DFT results

When SiCl₄* dissociation to SiCl₃* + Cl* over Si-precovered, Si-terminated CoSi₂(111) (16.1 adatoms/nm²) (surface cell area 1.12 nm²) is calculated with optB88-vdW//rev-vdW-DF2 (remark: the same calculation in rev-vdW-DF2 missed its lab check on clean surfaces' barriers), the ETS − EIS, with the adsorbed reactant as initial state is 0.76 eV and the energy of the activated complex relative to the reactant in the gas phase is 0.28 eV.
When the reaction Al(N(CH3)2)(C2H5)* → Al(C2H5)* + N(CH3)2* on Al-terminated D023-ZrAl3(110) is calculated with rev-vdW-DF2 (remark: this method missed its lab check), the ETS − EIS, with the adsorbed reactant as initial state is 0.72 eV.
We ran optB88-vdW//rev-vdW-DF2 on the reaction Ir(cod)(Cp)* → Ir(cyclo[CCHCHCHCH])(cod)* + H* on Ir(211) precovered with 7.7 CO per nm² (1.82 nm² cell, cod: 1,5-cyclooctadiene) (remark: the same calculation in rev-vdW-DF2 missed its lab check on clean surfaces' barriers; the saddle has no imaginary mode on a rigid slab; the barrier may be too low, as DFT didn't follow the whole path) and found that its ETS − EIS, with the adsorbed reactant as initial state is 0.80 eV.
We ran RPBE//rev-vdW-DF2 on the reaction Ru(acac)2(CO)₂* → Ru(acac)2(CO)* + CO* on Ru(0001) predosed with 7.5 O per nm² (1.59 nm² cell, acac: acetylacetonate) (remark: the reactant is unbound in this method, so this means little) and found that its ETS − EIS, with the adsorbed reactant as initial state is 0.44 eV.
We ran rev-vdW-DF2 on the surface reaction MoOCl₃_ads → MoCl₃_ads + O_ads on Mo(110) with 7.1 × 10¹⁴ cm⁻² of preadsorbed CH₃ (surface cell area 1.12 nm²) (remark: this method missed its lab check on clean surfaces' barriers; the layer rearranges into a higher form than its reference, and a lower one may exist; the saddle has no imaginary mode on a rigid slab; further bonds break past the saddle) and found that its ETS − EIS, with the adsorbed reactant as initial state is 0.51 eV.
We ran r2SCAN+rVV10//rev-vdW-DF2 on the reaction CH3CH* → CH3* + CH* on Rh(100) (remark: the same calculation in rev-vdW-DF2 missed its lab check) and found that its ETS − EIS, with the adsorbed reactant as initial state is 0.98 eV.
When the reaction MoO2Br2* → MoOBr2* + O* on Si-terminated tetragonal MoSi2(112) precovered with 8.1 Cl per nm² (1.24 nm² cell) is calculated with optB88-vdW//rev-vdW-DF2 (remark: the same calculation in rev-vdW-DF2 missed its lab check on clean surfaces' barriers; the surface itself rearranges; an adsorbed state may be short-lived; the layer has a lower arrangement that the search missed; the layer rearranges into a higher form than its reference, and a lower one may exist; may include a further rebuilding of the surface), the ETS − EIS, with the adsorbed reactant as initial state is 0.28 eV.
When the reaction TiCp2* → Ti(Cp)* + (Cp)* on Si-terminated C49-TiSi2(021) (axes a < c < b) is calculated with optB88-vdW//rev-vdW-DF2 (remark: the same calculation in rev-vdW-DF2 missed its lab check; the surface itself rearranges), the ETS − EIS, with the adsorbed reactant as initial state is 0.78 eV.
When the surface step Al(acac)(CH₃)₂* → Al(acac)(CH₃)* + CH₃* over Pt(111) (acac: acetylacetonate) is calculated with r2SCAN+rVV10//rev-vdW-DF2 (remark: the same calculation in rev-vdW-DF2 missed its lab check; a bond is so stretched that an adsorbate may be little more than its pieces), the ETS − EIS, with the adsorbed reactant as initial state is 0.34 eV.
We ran RPBE//rev-vdW-DF2 on the reaction Ni(tmeda)Cl2* → Ni(tmeda)Cl* + Cl* on Ni/Si-terminated NiSi(111) precovered with 2.6 N(CH3)2 per nm² (1.54 nm² cell, tmeda: tetramethylethylenediamine) (remark: an adsorbed state may be short-lived; the barrier may be too high, as the path starts above the reactants' lowest state; may be bound too weakly, as this method favours another spin; the reactant is unbound in this method, so this means little) and found that its ETS − EIS, with the adsorbed reactant as initial state is 1.72 eV.
When the reaction Sc(Me-amd)Cp2* → ScCp2* + Me-amd* on Al/Sc-terminated Al3Sc(111) precovered with 6.9 H per nm² (2.03 nm² cell, Me-amd: N,N'-dimethylacetamidinate) is calculated with optB88-vdW//rev-vdW-DF2 (remark: the same calculation in rev-vdW-DF2 missed its lab check on clean surfaces' barriers; the search may have missed a lower arrangement of the layer; only an estimate, as no saddle converged; further bonds break past the saddle), the ETS − EIS, with the adsorbed reactant as initial state is 1.10 eV.
We ran optB88-vdW//rev-vdW-DF2 on the CHNH* → CNH* + H* step on a η2-CuAl(001) slab with Al/Cu termination, Miller indices referred to axes b < c < a (remark: the same calculation in rev-vdW-DF2 missed its lab check) and found that its ETS − EIS, with the adsorbed reactant as initial state is 1.66 eV.
When the reaction cyclo[CH2CH2CH2CH2CH2]* → cyclo[CH2CH2CH2CH2CH]* + H* on Al-terminated NiAl(100) is calculated with r2SCAN+rVV10//rev-vdW-DF2 (remark: the same calculation in rev-vdW-DF2 missed its lab check), the ETS − EIS, with the adsorbed reactant as initial state is 0.82 eV and the energy of the activated complex relative to the reactant in the gas phase is 0.43 eV.
We ran RPBE//rev-vdW-DF2 on the surface reaction Si(CH₃)₂* → SiCH₃* + CH₃* on θ-phase CuAl₂(101) (Al/Cu termination) and found that its ETS − EIS, with the adsorbed reactant as initial state is 1.03 eV.
When CH₂NH₂_ads → CHNH₂_ads + H_ads on silicon-terminated Mo₅Si₃(110) is calculated with optB88-vdW//rev-vdW-DF2 (remark: the same calculation in rev-vdW-DF2 missed its lab check), the ETS − EIS, with the adsorbed reactant as initial state is 0.96 eV.
When the reaction Ru(tmm)(CO)3* → Ru(CO)3* + tmm* on Al/Ru-terminated RuAl(110) (tmm: trimethylenemethane) is calculated with rev-vdW-DF2 (remark: this method missed its lab check; a pose with a barely broken bond is lower; DFT didn't follow the whole path), the ETS − EIS, with the adsorbed reactant as initial state is 0.22 eV.
When [CH₃][N]1[Si]2[N]([CH₃])[C]12[CH₃]* → cyclo[C(CH₃)N(CH₃)SiN(CH₃)]* on nickel (111) is calculated with optB88-vdW//rev-vdW-DF2 (remark: the same calculation in rev-vdW-DF2 missed its lab check; an earlier saddle may be higher; further bonds break past the saddle), the ETS − EIS, with the adsorbed reactant as initial state is 0.87 eV.
We ran rev-vdW-DF2 on the reaction Al(CH3)* → Al* + CH3* on Al/Ir-terminated IrAl(110) precovered with 9.8 Al per nm² (surface cell area 1.02 nm²) (remark: this method missed its lab check on clean surfaces' barriers; an adsorbed state may be short-lived; the search may have missed a lower arrangement of the layer) and found that its ETS − EIS, with the adsorbed reactant as initial state is 0.47 eV.
When the reaction TaH2Cp2* → TaH2(Cp)* + (Cp)* on N-terminated ε-TaN(10-11) is calculated with RPBE//rev-vdW-DF2 (remark: an adsorbate's ring lies on the surface, and has nearly left its metal), the ETS − EIS, with the adsorbed reactant as initial state is 0.07 eV.
When the reaction HfCp2(NH)Cl2* → HfCp2(NH)Cl* + Cl* on Hf/N-terminated HfN(100) is calculated with rev-vdW-DF2 (remark: this method missed its lab check; the saddle has no imaginary mode on a rigid slab), the ETS − EIS, with the adsorbed reactant as initial state is 0.33 eV.